DFT results

| crystal | symmetry | theory | K$_0$ [GPa] |
|---|---|---|---|
| intermetallic La$_2$Rh | Pnnm, no. 58 | MACE-MPA-0 (machine-learned potential) | 41 |
| Nb2AsP | Pc | PBEsol | 189 |